formula; space group; system; method; remark; distance from Ag to O (the nearest O) [Å]; stretching force constant between Ag and O (the nearest O) [eV/Å²]; distance from Ag to O (the 2nd nearest O) [Å]; stretching force constant between Ag and O (the 2nd nearest O) [eV/Å²]; distance from Ag to O (the 3rd to 4th nearest O) [Å]; stretching force constant between Ag and O (the 3rd to 4th nearest O) [eV/Å²]
ZnInGaO4; R3m; Ag on Ga's site, ordered model, neutral; DFT-PBEsol; its small supercell probably lowers the symmetry; 1.97; 13.0; 1.99; 10.6; 2.11; 5.1